1. Au-Cu compound Au$_{3}$Cu in Pm$\bar{3}$m, shear strain of +3.6% between the [110] and [001] directions: r²SCAN lowest optical phonon frequency at Γ (imaginary shown as negative) 73.69 cm^-1
2. GaAl$_{5}$N$_{4}$P$_{2}$ in P3m1, at a pressure of 4.5 GPa: r²SCAN mean atomic volume 12.9 Å³/atom
3. K3NaCu2As2 in Pm: GGA-PBEsol enthalpy of formation -0.31 eV atom⁻¹
4. MgGeN$_{2}$ in P3m1: AM05 (remark: without LO-TO splitting) ω$_{max}$(Γ) 821 cm^-1